Simulation summary

Within optB88-vdW//rev-vdW-DF2, COOH on O-precovered Ru(0001) (9.8 O/nm²) (1.02 nm² cell) (remark: the same calculation in rev-vdW-DF2 missed its lab check on clean surfaces) is found to have a formation energy E_f with respect to gaseous H2O, CH4 and H2 of 1.37 eV and a change in adsorption energy relative to the clean surface (positive = weaker binding) of 0.41 eV. Within r2SCAN+rVV10, Ir on Ga's site in zinc-blende GaSb [F-43m] is found to have a QTAIM charge of the Ir atom with the defect in the +1 charge state of -0.69 e, a QTAIM charge of the Ir atom with the defect in the 0 charge state of -0.75 e and a QTAIM charge of the Ir atom with the defect in the -1 charge state of -0.81 e. A Zn atom (bonded to 4 O; 3.44 Å from the defect) at interstitial H (charge -1; as H on metal; nearest metals Zn at 1.7 Å, Zn at 1.9 Å, Zn at 2.0 Å, Zn at 3.1 Å and Zn at 3.4 Å) in a-In–Ga–Zn–O with cation ratio In:Ga:Zn = 1:3:6 was studied in r²SCAN (remark: such values missed their lab check; a learned potential made the glass; usually not the lowest form at this charge; includes a lasting rearrangement of the glass; the sign means little, as η is near 1), where its ⁶⁷Zn NQCC (C_Q) equals -19.9 MHz and its asymmetry η_Q of the quadrupole coupling tensor equals 0.90. Within DD-r2SCAN, an indium-on-hafnium substitution complexed with the hydrogen interstitial (In_Hf–H_i) in monoclinic hafnium oxide (net spin 0 μB at charge 0 and 1 μB at charge -1) (remark: one charge is never the lowest (negative U); such values missed their lab check) is found to have a Franck–Condon shift d_FC in charge state 0, from the geometry of charge state -1 of 1.12 eV, a Huang–Rhys factor on the q = 0 potential energy surface, starting from the q = -1 structure of 28, a 1D effective phonon energy ħΩ, charge 0, 0/-1 CCD of 33 meV and a 1D effective phonon energy ħΩ, charge -1, 0/-1 CCD of 31 meV. NH2 on Cl-precovered Ir(111) (7.8 Cl/nm²) (1.03 nm² cell) was studied in RPBE//rev-vdW-DF2 (remark: the same calculation in rev-vdW-DF2 missed its lab check on clean surfaces; the layer rearranges into a higher form than its reference, and a lower one may exist; the search may have missed a lower arrangement of the layer), where its energy of formation from NH3(g) and H2(g) equals 0.73 eV and its change in adsorption energy relative to the clean surface (positive = weaker binding) equals 0.65 eV. Si on Ga's site next to Zn on Ga's site in zinc-blende GaP [F-43m] (charge 0, atom: Zn with 4 P at 2.34 to 2.39 Å, part of the defect) was studied in r2SCAN ΔSCF (remark: such values missed their lab check, which had only other elements; one k-point can split like atoms by about 0.3 eV), where its Zn 2p binding energy minus that of zinc substituting for gallium in charge state -1 equals 0.35 eV, its initial-state component of the Zn 2p XPS chemical shift, referenced to zinc substituting for gallium in the -1 charge state equals 0.34 eV and its final-state screening term in ΔE_B(Zn 2p) relative to Zn_Ga(q = -1) equals 0.01 eV. Si–Si bond scission in Si(SiH3)2F-SiH3 (Si cluster model) by aqueous F⁻ in the presence of NH4⁺ (3 further explicit waters, etchant at 1 mol/L, its parts already together, associative path) was studied in ωB97M-V/SMD//B3LYP-D4 (remark: this method missed its lab check; the change with temperature is unreliable; B3LYP-D4 and ωB97M-V disagree, so the saddle may be misplaced), where its Gibbs free energy barrier at 80 °C (largest rise from the reactants or any preceding minimum) equals 85.1 kJ mol⁻¹ and its log10(k_Eyring/s⁻¹) per bond at 80 °C with 1 mol/L pre-associated etchant equals 0.3. Within r²SCAN, an O atom (bonded to 2 Ga and 1 Zn; 1.67 Å from the defect) at an O vacancy (charge +2; the missing O was bonded to 2 Ga and 1 Zn; nearest metals Ga at 1.9 Å, Zn at 2.1 Å, Ga at 2.6 Å, Ga at 3.4 Å and Ga at 3.4 Å) in a-In–Ga–Zn–O with cation ratio In:Ga:Zn = 1:4:1 (remark: not checked against measurements; a learned potential made the glass; includes a lasting rearrangement of the glass; without the cell's charged background, about 0.2 eV higher per unit of positive charge; with the core hole its sign may differ) is found to have an initial-state oxygen 1s core-electron binding energy minus its mean value in the film without defects of 0.68 eV and an initial-state O 1s core-level binding energy shift relative to the same atom in the defect-free structure of 0.49 eV. An ordered monolayer of the alkyne C6H10 (R-C≡CH → RCC* + ½ H2, R = butyl) on (111) face of bare aluminum was studied in r2SCAN+rVV10 on rev-vdW-DF2 geometries (remark: not checked against measurements; a thicker slab binds a little more weakly; a small difference, which magnifies errors), where its differential reaction energy per molecule from 3.63 to 4.15 molecules/nm² (negative = favorable) equals -0.2 eV and its differential reaction energy per molecule from 4.15 to 4.84 molecules/nm² (negative = favorable) equals -0.4 eV. Within r²SCAN, an In atom (bonded to 5 O; 3.87 Å from the defect) at interstitial H (charge +1; as a hydroxyl; nearest metals Zn at 2.3 Å, Ga at 2.5 Å, In at 2.6 Å, In at 3.4 Å and In at 3.4 Å) in a-In–Ga–Zn–O with cation ratio In:Ga:Zn = 4:1:1 (remark: such values missed their lab check, which had only other elements; a learned potential made the glass; includes a lasting rearrangement of the glass) is found to have a ¹¹⁵In nuclear quadrupole coupling constant (C_Q) of 189 MHz and an asymmetry η_Q of the quadrupole coupling tensor of 0.72. Within r2SCAN+rVV10, the band of the O-H stretch of hydrogen-bonded OH bonded to Si (the 3rd highest in wavenumber of 3 such; one mode per cell) at the reacting site after the step O-H* + SiMe3(OMe) → O-SiMe2(OMe)* + CH4 on amorphous SiO2 surface model (OH coverage = 4.1 nm⁻²) (1.5 nm² cell) (remark: such values missed their lab check in r2SCAN+rVV10; one small patch, and a learned potential made the glass; the product may have lower forms; rough for a hydrogen-bonded group) is found to have an anharmonic frequency (Morse estimate) of 2894 cm^-1. Na at the coincidence interface of Cu(111) with bcc Ta(110) (one solute atom per 0.78 nm², matched at 14:10 surface cells, rotated by 10.2°, Ta strained by 3.1% and -2.7%) was studied in r²SCAN (remark: not checked against measurements; an idealized interface, with no sites tried inside the Ta), where its energy change on moving the solute from a substitutional site in bulk Cu to the most stable segregation site equals -0.23 eV. An aluminum-on-tin substitution complexed with an aluminum-on-tin substitution (AlSn–AlSn) in rutile tin dioxide (charge 0, spin 1, about C1 symmetry, nucleus: Sn with 6 O at 2.06 to 2.10 Å, 3.54 Å from the atom with the most spin) was studied in DD-PBE0 on HSE06 geometries, where its spin density integrated over the atom's Voronoi cell equals -0.001 electrons. a bilayer of SnSSe (S-Sn-Se from the bottom) in AbC AcB stacking (sites lettered from the bottom, anions in capitals) was studied in rev-vdW-DF2 with spin-orbit coupling (remark: not checked against measurements), where its E_VBM(Γ) − E_vac (top side) equals -5.797 eV, its fraction of the VBM probability density in layer 1 from the bottom equals 99 %, its fraction of the VBM probability density in layer 2 from the bottom equals 1 %, its CBM at M vs. vacuum (top surface) equals -5.358 eV, its contribution of layer 1 from the bottom to the conduction band minimum equals 14 % and its contribution of layer 2 from the bottom to the conduction band minimum equals 86 %. Within r2SCAN molecular dynamics, the recoil ejection of SiCl from the surface of HCl/Si(100) at a coverage of 1.7 HCl per nm² (starting from the clean p(2×2) buckled-dimer surface) (kick along the outward normal to the group SiCl as a whole, which has 3 Si-Si bonds to the surface and whose Si lies 1.94 Å below the highest atom, 1.18 nm² cell at 0 K, one trajectory after a recoil of 9.443 eV) is found to have a max. displacement in the slab as the SiCl group gets clear of 1.53 Å. tetragonal P42/nmc ZrO2 with Nd substituting 6.25% of the cation sites and charge-compensating vacancies on 1.56% of the O sites (clamped to the polar phase's (001) plane at 0% biaxial strain, in its own lowest orientation, one quasi-random Zr30Nd2O63 cell) was studied in r2SCAN+rVV10 (remark: this method missed its lab check), where its energy difference from the polar Pca2_1 film, E − E_film(Pca2_1) equals 8.2 meV per formula unit. Within r²SCAN, an In atom (bonded to 6 O; 3.84 Å from the defect) at an O vacancy (charge 0; the missing O was bonded to 2 In and 1 Ga; nearest metals Ga at 1.6 Å, In at 1.9 Å, In at 2.6 Å, Ga at 3.1 Å and In at 3.6 Å) in amorphous In-Ga oxide (In:Ga = 2:1) (remark: not checked against measurements; a learned potential made the glass; with the core hole its sign may differ) is found to have an initial-state indium 1s core-electron binding energy minus its mean value in the film without defects of 0.12 eV and an initial-state In 1s core-level binding energy shift relative to the same atom in the defect-free structure of -0.07 eV. A Ga atom (bonded to 4 O; 3.48 Å from the defect) at interstitial H (charge -1; as H on metal; nearest metals Zn at 1.7 Å, Zn at 1.8 Å, Zn at 1.9 Å, Ga at 3.5 Å and In at 3.5 Å) in amorphous In-Ga-Zn oxide (In:Ga:Zn = 2:1:3) was studied in HSE06 on r2SCAN geometries (remark: such values missed their lab check; a learned potential made the glass; usually not the lowest form at this charge; includes a lasting rearrangement of the glass), where its gallium-71 quadrupolar coupling C_Q equals 16.3 MHz. Within B2GP-PLYP-D3(BJ)//ωB97X-D3(BJ), the gas-phase dissociative ionization e⁻ + ScCl3(NMe3) → ScCl2(NMe3) + Cl⁺ + 2 e⁻ (remark: not checked against measurements) is found to have a thermochemical threshold at 0 K of 18.40 eV. the splitting of the silicon–bromine bond of Si(SiH3)3–Br (a cluster mimicking silicon etched with a halogen) by OH⁻ in water (6 further explicit waters, etchant at 1 mol/L, direct path with no adduct) was studied in PBE0-D3(BJ)/SMD//B3LYP-D4 (remark: this method missed its lab check; the change with temperature is unreliable; rough, as its top isn't a saddle), where its decadic logarithm of the Eyring–Polanyi rate per bond in s⁻¹ at 80 °C with etchant at 1 mol dm⁻³ equals 6.5. A Ga atom (bonded to 4 O at 1.82 to 1.84 Å) in amorphous In-Ga oxide (In:Ga = 1:2) (defect-free, quenched sample 8) was studied in LAK on r2SCAN geometries (remark: such values missed their lab check; a learned potential made the glass), where its gallium-71 quadrupolar coupling C_Q equals -8.9 MHz. Hf in place of one Co atom 1.9 Å below the Co/Si-terminated CoSi2(110) surface (Hf relaxes off the site) was studied in rev-vdW-DF2 (remark: a host atom moved far off its site; metastable, as the impurity lies lower away from the site), where its z(Hf) − z(top atoms of clean surface) equals -0.72 Å, its off-site displacement of Hf equals 1.21 Å, its Hf–Si nearest-neighbour distance equals 2.70 Å, its Hf–Co nearest-neighbour distance equals 3.26 Å, its q_Bader(Hf) equals 1.33 e and its largest host-lattice atomic displacement u_max equals 1.31 Å. titanium nitride [Fm-3m, no. 225] (in shear on (111) along [11-2], other stresses relaxed) was studied in r²SCAN (remark: past the first instability in r2SCAN), where its length of the most stretched Ti–N bond at 38.5% shear strain equals 2.409 Å, its length of the most stretched Ti–N bond at 42% shear strain equals 2.449 Å, its length of the most stretched Ti–N bond at 45.5% shear strain equals 2.489 Å, its length of the most stretched Ti–N bond at 49% shear strain equals 2.532 Å and its length of the most stretched Ti–N bond at 52.5% shear strain equals 2.577 Å. The ligand transfer O* + PCl3 → O-PCl2* + Cl*, which hands Cl to a top Zr atom (originally bonded to 6 O) on pristine monoclinic ZrO2(-111) (1.33 nm² cell) was studied in r2SCAN+rVV10 (remark: not checked against measurements), where its pre-reaction adsorption energy, negative for a bound state equals -1.05 eV. Within LAK on r2SCAN geometries, an O atom (bonded to 1 Ga and 2 Zn at 1.80 to 1.97 Å) in amorphous gallium zinc oxide with an atomic Ga:Zn ratio of 2:1 (defect-free, quenched sample 7) (remark: such values missed their lab check; a learned potential made the glass) is found to have a ¹⁷O quadrupole coupling constant (C_Q) of 3.99 MHz. aqueous Sn–N bond cleavage by H2O in Sn(OH)3-NHSn(OH)3 (oxidized Sn nitride surface cluster) (3 further explicit waters, in pure water, hydrolysis) was studied in LC-ωPBE-D3(BJ)/SMD//B3LYP-D4 (remark: this method missed its lab check; the metal has fewer neighbors than in many solids, so may react far more easily than its film; the metal may hold too few waters; ωB97M-V's barriers on metals are below measured ones; forms with a further bridge, which can be much lower, were left out), where its Gibbs free energy barrier at 25 °C (largest rise from the reactants or any preceding minimum) equals 70.6 kJ mol⁻¹ and its log₁₀(k_TST/s⁻¹) per bond (pure H₂O, 25 °C) equals 0.4. Within r²SCAN, interstitial O near the a-HfO2/a-In3GaZn2O8 interface (4.3 Å into the amorphous In3GaZn2O8 from interface 2, bonded to 1 In + 2 O at charge +2, bonded to 3 In + 1 Zn at charge -2) (remark: one site in one model; shallow levels aren't counted; includes a wider rearrangement of the stack) is found to have a thermodynamically stable charge state with E_F at the valence band maximum of amorphous In3GaZn2O8 of 0.00 e and a stable charge q with the Fermi energy at the amorphous In3GaZn2O8 conduction-band edge of -2 e. Within r2SCAN+rVV10, a CuInP2S6-type monolayer of CuBiP2Se6 at the transition state of uniform polarization reversal (the polar form is taken with its dipole pointing up, doped by two symmetric gates, carriers at 300 K, atoms held fixed) (remark: not checked against measurements) is found to have an electronic free energy relative to its polar form with 10×10¹³ holes per cm² of 0.49 meV per 10-atom cell, an electronic free energy relative to its polar form with 3×10¹³ holes per cm² of 45.02 meV per 10-atom cell, an electronic free energy relative to its polar form with 1×10¹³ holes per cm² of 63.72 meV per 10-atom cell, an electronic free energy relative to its polar form with no carriers of 74.33 meV per 10-atom cell, an electronic free energy relative to its polar form with 1×10¹³ electrons per cm² of 76.62 meV per 10-atom cell and an electronic free energy relative to its polar form with 3×10¹³ electrons per cm² of 76.61 meV per 10-atom cell. Within ωB97X-D3(BJ), the gas-phase protolysis Al(C2H5)2I + HI → Al(C2H5)I2 + C2H6 is found to have a Δ‡S at 298 K and 1 bar (singlet PES, referenced to separated reactants) of -149.1 J/(mol K) and a ΔE_ZPE (singlet TS minus separated reactants) of 2.2 kJ mol⁻¹. HO2⁻-induced Si–O scission in Si(OSiH3)2(OH)-OH (a cluster mimicking SiO2) in aqueous medium via a pathway that preserves the reagent's O–O bond (3 further explicit waters, etchant at 1 mol/L, associative path) was studied in PBE0-D3(BJ)/SMD//B3LYP-D4 (remark: this method missed its lab check), where its Gibbs free energy barrier at 25 °C (largest rise from the reactants or any preceding minimum) equals 75.5 kJ mol⁻¹ and its decadic logarithm of the Eyring–Polanyi rate per bond in s⁻¹ at 25 °C with etchant at 1 mol dm⁻³ equals -0.4. an As vacancy near the pseudomorphic In0.5Al0.5As/In0.5Ga0.5As(001) interface (3.7 Å into the In0.5Ga0.5As from interface 1, at a site bonded to 2 Ga + 2 In, Fermi level at the VBM of In0.5Ga0.5As, against grey As) was studied in HISS (remark: one site in one model; not converged with the cell's size; not checked against measurements), where its formation energy for a defect charge of -1 equals 4.29 eV. the GaN (0001) face bearing NH3 on one in four first-layer Ga atoms and NH2 on all the others, once Br has displaced 1.0 NH2/nm² (1.05 nm² cell) was studied in r2SCAN+rVV10 (remark: from a provisional projection; the polar slab has an unscreened field), where its mean ICOHP of the intact Ga–N back bonds before modification, for surface Ga bonded to 1 Br of the added atoms equals -5.66 eV and its mean ICOHP of the intact Ga–N back bonds after modification, for surface Ga bonded to 1 added Br equals -5.96 eV.